Simulation summary

ordered TiS₀.₅Se₁.₅, freestanding sheet, fixed Sn₂SSe₃ cell / r2SCAN meta-GGA / nearest-neighbor distance averaged over all atoms 2.439 Å / distance between the outermost atomic planes 2.939 Å / mean distance between the titanium site and the 6 closest atoms 2.604 Å